Computed values

Task: estimate the r²SCAN result for SnCl2 (Fm-3m).
Answer: K0 42 GPa
In the lab, SnCl2 (Pnma) shows a bulk modulus of 31 GPa.

Q: What does r²SCAN give for Ge2ON2 (Pnma, no. 62)?
A: The K0 is 40 GPa.

Q: What does r²SCAN give for CoPd4Cu3 (Im-3m)?
A: The K0 is 177 GPa.

Q: What does r²SCAN give for Mn2NiGe (I-4m2, no. 119)?
A: The K0 is 119 GPa.

Task: estimate the r²SCAN result for FeNiIr2 (I-4m2, no. 119).
Answer: K0 271 GPa

Q: What does r²SCAN give for Na2Ca6Mg3MnIr4O24 (P-1, no. 2)?
A: The K0 is 149 GPa.

Task: estimate the r2SCAN+rVV10 result for MgCdTeSe (R3m, no. 160).
Answer: K0 45 GPa

Task: estimate the r²SCAN result for Co2GaGe (Fm-3m).
Answer: K0 182 GPa

Q: What does r²SCAN give for La3Pd3Ge (Imm2, no. 44)?
A: The K0 is 72 GPa.

Task: estimate the r²SCAN result for Co4NiRh (P-6, no. 174).
Answer: K0 233 GPa

Q: What does r²SCAN give for MnIr6AlB (F-43m)?
A: The K0 is 280 GPa.

Q: What does r²SCAN give for K2CrMnH7 (Pca2_1, no. 29)?
A: The K0 is 21 GPa.